First-principles data

C-type Sc2O3, Zn_{Sc}, site 8a at 0 0 0 | hybrid DFT (HSE06) | transition level ε(2+/3+) measured from the VBM 0.74 eV | transition level ε(2+/3+) measured down from the CBM 4.98 eV
CaSiTeO6(11-22) surface in P312, outermost layer O, subsurface O | DFT (r2SCAN) | E_surf 1.2 J m⁻²
Cr4Al11 in P-1, (100) surface, ending in Al over Al and 2 Al and, on the other side, ending in Al over 2 Al | DFT (r2SCAN) | surface energy averaged over both terminations 1.44 J m⁻² | directionally averaged mean tensile surface stress f 0.6 N/m
InAlBi2(110) surface in I-42d, outermost layer Bi, subsurface InAl | r2SCAN+rVV10 | tensile surface stress τ averaged over in-plane directions 0.6 N/m